Simulation summary

formula & case & functional & remark & result \\
\hline
otherwise clean Si(001)-2×1, with its top layer of Ge & reaction SiH2Cl* → SiH2* + Cl* (decomposition of an adsorbed fragment; the group's Cl moves to a surface Ge atom that is three or more bonds from its site, and its Si atom bonds to a surface Ge atom that is two bonds from its site) at the two atoms of one dimer (Ge-SiH2Cl and Ge-Cl), 2.36 nm² cell & transition-state theory on r2SCAN+rVV10 & this method missed its lab check on barriers; a state with two lone dangling bonds may have a lower, spin-polarized form & common logarithm of the reaction rate constant over the barrier (s⁻¹) at T = 400 °C 5.4; common logarithm of the reaction rate constant over the barrier (s⁻¹) at T = 600 °C 6.9; common logarithm of the reaction rate constant over the barrier (s⁻¹) at T = 800 °C 7.8; common logarithm of the reaction rate constant over the barrier (s⁻¹) at T = 1000 °C 8.4 \\
a-SiO$_{2}$ (4.1 OH/nm²) & etch step (*O)SiCl3 + HCl(g) + H2O(g) → *OH + H2O(g) + SiCl4(g) (HCl breaking the last Si-O back bond, with H2O as the proton's relay; once the site has reacted with 2 HCl), attack on the 1.61 Å bond of the Si with pre-reaction bonds to O (1.61 Å) and Cl (2.01, 2.03, 2.04 Å), in a cell of 1.45 nm² & transition-state theory on HSE06-D3(BJ)//r2SCAN+rVV10 with a ωB97M-V cluster correction & r2SCAN+rVV10 missed its lab check on barriers; a proton is already shared or passed in the adsorbed state; one patch of a glass that a learned potential made; one site of one small amorphous model; the products lie above the transition state; the surface is metastable, as it has a lower form & log10 of the rate constant in s⁻¹ for reaction from the adsorbed state at 25 °C -9.9; log10 of the rate constant in s⁻¹ for reaction from the adsorbed state at 250 °C -0.5; log10 of the rate constant in s⁻¹ for reaction from the adsorbed state at 600 °C 4.6 \\
rebonded SB-stepped Si(001)-2×1 surface (otherwise bare) & reaction H* + H* → H2(g) (recombinative desorption) at the two atoms of the upper terrace's last dimer (Si-H and Si-H), 4.73 nm² slab cell & transition-state theory on rev-vdW-DF2//r2SCAN+rVV10 & r2SCAN+rVV10 missed its lab check on barriers; the steps were kept buckled, though a level form with spins is lower in some methods & common logarithm of the reaction rate constant over the barrier (s⁻¹) at T = 400 °C -2.9; common logarithm of the reaction rate constant over the barrier (s⁻¹) at T = 600 °C 0.9; common logarithm of the reaction rate constant over the barrier (s⁻¹) at T = 800 °C 3.3; common logarithm of the reaction rate constant over the barrier (s⁻¹) at T = 1000 °C 4.9 \\